## HfPdSi (No. 62), at 15 GPa
GGA-PBE results
remark: without LO-TO splitting
top optical phonon: 395 cm-1

## AgAl3 (No. 123), -3% equibiaxial strain in (001)
PET-OMAD-S (machine-learned potential) results
remark: without LO-TO splitting
top optical phonon: 306 cm-1